Simulation summary

Within r2SCAN+rVV10, benzene adsorbed on amorphous HfO2 with 6.7 OH per nm² (associative (non-dissociative) adsorption at 0.84 nm⁻²) (remark: one small patch, and a learned potential made the glass) is found to have a substrate deformation energy E_def,sub of 0.04 eV, an E_def(adsorbate) of 0.01 eV, a ΔE_int of the deformed adsorbate and slab of -0.78 eV and a dispersion component of the adsorption energy from the nonlocal correlation functional of -0.42 eV.